DFT results

When rhombohedral InGaZnO₄ (R3m) with Y substituting for 11.1% of the Zn (1.4×10²¹ dopants per cm³) (Ga and Zn in separate layers, periodic neutral dopants, undoped r2SCAN lattice, site symmetry m) is calculated with DFT-r2SCAN (remark: not checked against measurements; the cell's shape limits the site symmetry), the average Y nearest-neighbor distance is 2.131 angstrom, the minimum nearest-neighbour distance of Y is 2.117 angstrom, the longest bond distance from Y to its first coordination shell is 2.138 angstrom, the displacement of the Y atom from its ideal lattice site is 0.00 angstrom and the average first-shell distance around the replaced atom in the undoped lattice is 1.987 angstrom.